Calculations on Sb3AsS6 in Pmc21, No. 26 with rVV10 yield a V/N of 24.8 Å^3/atom.